Simulation summary

Q: What does HISS give for an O vacancy near the nitrided SiO2/4H-SiC interface (polar faces) (3.0 Å inside amorphous SiO2 from interface 1 between nitrided SiO2 and the (0001) Si face of 4H-SiC, 2-fold Si-coordinated site) (remark: one site in one model; a lower state of another sort isn't counted; the same calculation in HSE06 missed its lab check)?
A: The ε(+2/0) − E_VBM, 4H-SiC is 1.17 eV.

Task: estimate the HSE06 result for a near-interface V_O at the 4H-SiC(0001)/Al2O3 interface (amorphous Al2O3 on 4H-SiC(000-1) (C face), interface no. 2, 1.8 Å from the interface into the Al2O3, site with 3 Al nearest neighbours) (remark: one site in one model; the glass itself may hold the carrier; this method missed its lab check).
Answer: ε(0/-1) − E_VBM, 4H-SiC 2.42 eV, ε(0/-1) relative to the conduction band minimum of 4H-SiC, measured downward 0.71 eV, ε(0/-1) − E_VBM, a-Al2O3 4.70 eV and EC − Et (0/-1, a-Al2O3) 0.74 eV